{"compound": "SiGe (F-43m) with V on 1.56% of the Si sites (3.7×10²⁰ cm⁻³)", "system": "ordered alloy, periodic array of neutral dopants, at the undoped r2SCAN lattice, no spin-orbit coupling", "method": "LAK on r²SCAN geometries", "remark": "not checked against measurements", "mean position of the minority-spin V d resonance in the conduction band with respect to the valence band top [eV]": 2.22, "minority-spin V d resonant band minimum in the conduction band relative to the VBM [eV]": 1.89, "top of the minority-spin-channel V d band inside the conduction band, referenced to the VBM [eV]": 2.53, "degree of filling of the minority-spin vanadium d impurity level lying in the conduction band [%]": 0.0, "V projection of the minority-spin V d-like band in the CB [%]": 33}